Computed values

1. bare p(2x2) Si(100) slab with buckled Si–Si dimers, band of the Mo-O stretch of O bonded to Mo (one mode per cell) at the reacting site after the step MoO2Cl2 → MoO2Cl* + Cl*, 1.2 nm² cell: rev-vdW-DF2 (remark: the product may have lower forms) harmonic wavenumber 992 cm-1
2. adsorbate-free monoclinic HfO2(-111), band of the rock of CH3 bonded to N (the 2nd highest in wavenumber of 3 such; 3 modes per cell) at the reacting site after the step SiMe3(NMe2) → SiMe3* + NMe2*, 1.3 nm² cell: r²SCAN+rVV10 (remark: such values missed their lab check in r2SCAN+rVV10; the product may have lower forms) harmonic freq. (intensity-weighted avg.) 1122 cm-1, harmonic frequency of the deuterated isotopologue (D replacing H) 986 cm-1
3. low quartz (silicon(IV) oxide), Al–C defect pair (AlSi–CSi), charge 0, C1 symmetry, local vibrational mode: the 2nd highest of 2: r²SCAN (remark: its lab check passed, but had no case like this) harmonic wavenumber 1403 cm-1, harmonic frequency with ¹³C substituted for ¹²C at the defect C atom 1367 cm-1
4. β-Si3N4(0001) surface terminated with 6.0 NH2 and 6.0 NH per nm², band of the rock of NH2 bonded to Si (5 modes per cell) at the reacting site before the step N-H* + Hf(NMe2)4 → N-Hf(NMe2)3* + HNMe2, 1.5 nm² cell: rev-vdW-DF2 (remark: such values missed their lab check in r2SCAN+rVV10) harmonic freq. (intensity-weighted avg.) 856 cm-1